DFT results

## NbWCo6 (P-3m1)
PET-OMat-S (machine-learned potential) results
C44: 107.8 GPa
ν_VRH: 0.277
vL (polycrystal): 6.017 km/s
shear sound speed (polycrystalline): 3.343 km/s
elastic-constant Debye temperature TD: 487.1 K